DFT results

| Compound | Space group | Functional | Bulk modulus [GPa] |
|---|---|---|---|
| triclinic Sr15Ni16ZrO48 | P1, #1 | r2SCAN+U | 87 |
| NbSe4 | P4/mcc | r²SCAN | 56 |